First-principles data

According to ωB97M-V//ωB97X-D3(BJ), the gas-phase dissociation C2HF5⁻ (much stretched) → CF3 + CHF2⁻ (parent molecule: pentafluoroethane) (remark: not checked against measurements; the ion is at best metastable) has a 0 K dissociation energy of 2.55 eV.

At the PBE0-D3(BJ)//ωB97X-D3(BJ) level, SiCl<sub>4</sub> + (CH<sub>3</sub>)<sub>3</sub>CNH<sub>2</sub> → SiCl<sub>3</sub>NHC(CH<sub>3</sub>)<sub>3</sub> + HCl (gas-phase protonolysis) (remark: the same calculation in ωB97M-V missed its lab check on activation energies) shows an enthalpy of the singlet transition state relative to the separated reactants at 298 K of 44.4 kJ/mol.

According to r2SCAN+rVV10, the etch step (*Si)2(*SiBr)SiBr + HBr(g) → (*Si)(*SiBr)SiBr2 + *SiH (HBr breaking the Si-Si back bond) on Br-terminated Si(100)-(2×1), one Br per dimer atom (lateral cell area of 1.18 nm²) (remark: this method missed its lab check on barriers; a higher saddle may lie on the way; other bonds change too; the product probably lies well above its usual form) has a reverse barrier of 0.89 eV.

At the r2SCAN+rVV10 level, a T-phase (P42/nmc) ZrO<sub>2</sub> (100) film with 16 layers of metal ions and vacuum on both sides (indices in the a, b, c = 3.6, 3.6, 5.2 Å setting, adsorbate-free) (remark: this method missed its lab check) shows a surface relaxation of the metal-layer spacing d_1,2 compared with the bulk crystal (first layer outermost, mean of both surfaces) of -32.8 %, a surface relaxation of the metal-layer spacing d_2,3 compared with the bulk crystal (first layer outermost, mean of both surfaces) of 31.8 %, a surface relaxation of the metal-layer spacing d_3,4 compared with the bulk crystal (first layer outermost, mean of both surfaces) of -17.0 %, a surface relaxation of the metal-layer spacing d_4,5 compared with the bulk crystal (first layer outermost, mean of both surfaces) of 12.4 %, a surface relaxation of the metal-layer spacing d_5,6 compared with the bulk crystal (first layer outermost, mean of both surfaces) of -7.4 % and a surface relaxation of the metal-layer spacing d_6,7 compared with the bulk crystal (first layer outermost, mean of both surfaces) of 5.2 %.

At the r²SCAN level, a Zn atom (bonded to 4 O; to 5 O without the defect; 2.59 Å from the defect) at an O vacancy (charge +2; the missing O was bonded to 2 In and 2 Zn; nearest metals Zn at 2.0 Å, In at 2.2 Å, In at 2.5 Å, Zn at 2.6 Å and Ga at 3.1 Å) in non-crystalline InGaZnO<sub>4</sub> (remark: such values missed their lab check; a learned potential made the glass; includes a lasting rearrangement of the glass) shows a C_Q (e²qQ/h) of ⁶⁷Zn of -15.1 MHz and an EFG asymmetry parameter η of 0.81.

At the r2SCAN+rVV10 level, AlMe2Cl adsorbed on β-Si3N4(0001) with 6.0 Si-H and 6.0 NH per nm² (associative (non-dissociative) adsorption at 0.67 nm⁻²) (remark: not checked against measurements; counts from the monomer, though the vapour can be largely dimers) shows an energy of adsorption, negative when adsorption is favorable of -1.14 eV.

According to LAK + Boltzmann transport with a constant relaxation time, cubic Ir<sub>2</sub>Lu (space group Fd-3m) (cell and coordinates from the r²SCAN meta-GGA) (remark: the same calculation in r2SCAN missed its lab check on Hall coefficients for a constant mean free path; the mean Hall coefficient's sign depends on the scattering that is assumed) has a low-field Hall coefficient R<sub>0</sub> at T = 295 K of -3.26 ×10⁻¹⁰ m³/C.

At the ωB97M-V//ωB97X-D3(BJ) level, gaseous FeO(OH)2 (name: dihydroxooxoiron) (remark: spin-contaminated) shows an O 2p character of the orbital vacated on vertical ionization of 88 %, a Fe 3d character of the orbital vacated on vertical ionization of 10 % and a root-mean-square radius of the orbital emptied on vertical ionisation of 1.2 Å.